CaAu2Si2 (I4/mmm) by r2SCAN -> phonon-limited resistivity at 300 K along the best direction in r2SCAN 10.26 μΩ cm, ratio of the highest to the lowest resistivity by direction in r2SCAN 1.55, phonon-limited resistivity at 77 K by Ziman's formula in r2SCAN 2.41 μΩ cm, rise of the phonon-limited resistivity with temperature at 300 K in r2SCAN 0.363 % per K, Drude lifetime of the electrons at 300 K in r2SCAN 11.2 fs, plasma energy in r2SCAN 5.70 eV
Sc4AsS3 (No. 139) by r2SCAN -> phonon-limited resistivity at 300 K along the best direction in r2SCAN 26.48 μΩ cm
Ti6Be2C7 (R-3m) by r2SCAN -> phonon-limited resistivity at 300 K along the best direction in r2SCAN 10.78 μΩ cm, ratio of the highest to the lowest resistivity by direction in r2SCAN 1.91, phonon-limited resistivity at 77 K by Ziman's formula in r2SCAN 0.43 μΩ cm, rise of the phonon-limited resistivity with temperature at 300 K 0.563 % per K, Drude lifetime of the electrons at 300 K in r2SCAN 30.6 fs, plasma energy in r2SCAN 3.53 eV
HfPd2Ag3 (P4/nmm) by r2SCAN -> phonon-limited resistivity at 300 K along the best direction in r2SCAN 12.26 μΩ cm, ratio of the highest to the lowest resistivity by direction in r2SCAN 2.34, phonon-limited resistivity at 77 K by Ziman's formula in r2SCAN 2.90 μΩ cm, rise of the phonon-limited resistivity with temperature at 300 K in r2SCAN 0.349 % per K, Drude lifetime of the electrons at 300 K in r2SCAN 19.4 fs, plasma energy in r2SCAN 4.08 eV